DFT results

Task: estimate the r2SCAN+rVV10 result for a C atom (in CH3; bonded to 3 H, and to In of the surface) of reacted AlMe3 (split into C2H6Al (on O and Zn) and CH3 (on In)) on bare amorphous InGaZnO4 (coverage 0.86 per nm²) (remark: one small patch, and a learned potential made the glass; other products may be lower).
Answer: bond length C-H 1.09 Å, bond length C-In (to the surface) 2.16 Å and height above the adsorbate-free surface's top heavy atom 1.0 Å

Task: estimate the DFT-HSE06 result for the V_Si-V_O complex in alpha-quartz SiO2 [#154] (charge -1, spin 1/2, about C1 symmetry, nucleus: O with 2 Si at 1.60 to 1.65 Å, 5.05 Å from the atom with the most spin).
Answer: principal ¹⁷O hyperfine value (smallest in size) -9.17 MHz, principal ¹⁷O hyperfine value (middle in size) -9.30 MHz, principal ¹⁷O hyperfine value (largest in size) -19.7 MHz and core-polarization part of the isotropic ¹⁷O hyperfine coupling 2.48 MHz

Q: What does rev-vdW-DF2 give for the band of the up-and-down vibration of H bonded to three Ru (mixed with the in-plane vibration of H bonded to three Ru; one mode per cell) at the reacting site before the step Me* + H* → CH4 (earlier: CH4 dissociates at a bond to H) on uncovered (0001) face of ruthenium (1.0 nm² supercell) (remark: not checked against measurements)?
A: The infrared intensity (per cell, field normal to the surface) is 0.1 km/mol.